DFT results

| Formula | Case | Theory | Remark | Result |
|---|---|---|---|---|
| O vacancy with added H near the interface of orthorhombic Hf₀.₅Zr₀.₅O₂(100) on amorphous SiO₂ | z = 1.9 Å into amorphous SiO₂, with z = 0 at interface 1 | HSE | one site in one model; a metastable level; this method missed its lab check | (0/-1) charge transition level above the VBM of orthorhombic Hf₀.₅Zr₀.₅O₂ 2.52 eV |
| single oxygen vacancy near the interface between (100)-oriented orthorhombic Hf₀.₅Zr₀.₅O₂ and the amorphous Al₂O₃ beneath it | distance to interface 1 = 3.4 Å, in a-Al₂O₃, Al coordination number 3 | TASK | one site in one model; the defect moves or rebonds away from this site; a lower structure may be missing; the same calculation in HSE06 missed its lab check | (+2/0) charge transition level above the VBM of orthorhombic Hf₀.₅Zr₀.₅O₂ 4.29 eV |